## cadmium yttrium bismuth oxide Cd2YBiO6 (R3, rhombohedral)
PBEsol results
min. optical phonon freq. at Γ (imag. as negative): 89.39 cm^-1